DFT results

Sc7As2Te2 [Imm2, #44]
functional: HSE03
remark: doubtful: the average over energy may be far from the value at the Fermi level itself, and can even change the other way
density of states N(E) averaged over approximately EF ± 0.4 eV: 0.662 states/eV per atom